Q: What does DFT-PBEsol give for MoNaO3F [P21/m, monoclinic]?
A: The formation enthalpy is -2.27 eV per atom.

Q: What does DFT (r2SCAN) give for the (10-10) facet of ZnRhY [P-62m, hexagonal] (12.2 Å film)?
A: The mean nearest-neighbour distance is 2.681 Å, the slab thickness between the outermost nuclei is 10.86 Å and the shortest interatomic distance is 2.539 Å.

Task: estimate the WC result for Au substituting for Rh in V6RhGa [Pm-3] (1 in 4).
Answer: N(E) within ~0.4 eV of EF 1.194 states/eV per atom

Q: What does r²SCAN+SOC give for Zn2Au2Ti [Cmcm, orthorhombic]?
A: The formation enthalpy is -0.32 eV per atom.

Task: estimate the hybrid DFT (HSE06) result for a neutral gallium-on-indium antisite (site 4 of 5) in ordered In0.625Ga0.375Sb [P1, triclinic] (32-atom cell).
Answer: calculated energy separation between the highest filled and lowest empty states 0.170 eV

Task: estimate the MACE-MPA-0 (machine-learned potential) result for Ga3WHf2 [R-3m, rhombohedral].
Answer: V/N 16.9 Å^3/atom

Task: estimate the WC result for a carbon-on-oxygen substitution (site 3 of 4) in Al2CaO4 [P21/m, monoclinic] (12.5% C).
Answer: calculated energy separation between the highest filled and lowest empty states 0.171 eV

Task: estimate the DFT (LDA) result for an ultrathin sheet of Sb2CrS6 [C2/m, monoclinic] (1 layer).
Answer: work function φ 5.61 eV